Calculated properties

Ir2PtNi (space group I-4m2), -0.75% biaxial strain in the (001) plane by PET-OMat-S (machine-learned potential) → volume 13.8 Å³ per atom
Be2CdHgTe4 (space group I-4) by PBEsol → volume 27.4 Å³ per atom
RuNi4 (space group R-3m) by r2SCAN → volume 11.3 Å³ per atom
Mg₃Te₂Cl₂ (space group I2₁3) by r2SCAN → volume 25.4 Å³ per atom
AlBN₂ (space group Cm), biaxially strained by -0.5% in the (010) plane by rev-vdW-DF2 → volume 8.7 Å³ per atom
Mo₂P₃ (molybdenum phosphide) (space group P-6m2), biaxially strained by +2.25% in the (0001) plane by HSE06 → volume 15.7 Å³ per atom
La₃MnSb (lanthanum manganese antimonide) (space group P4mm) by HISS → volume 28.7 Å³ per atom
intermetallic VNb₂ (space group P-3m1) by PBEsol → volume 16.1 Å³ per atom
intermetallic Ta₄Mo₃ (space group R-3m) by MACE-MPA-0 (machine-learned potential) → volume 16.9 Å³ per atom
Pt3CuAl2 (space group P3m1), +1.2% biaxial strain in the (0001) plane by WC → volume 14.8 Å³ per atom
ZnAgVO₄ (zinc silver vanadium oxide) (space group I-4) by PET-OMat-S (machine-learned potential) → volume 15.9 Å³ per atom
CsRbCa2AsSb (space group P4mm) by LDA → volume 36.3 Å³ per atom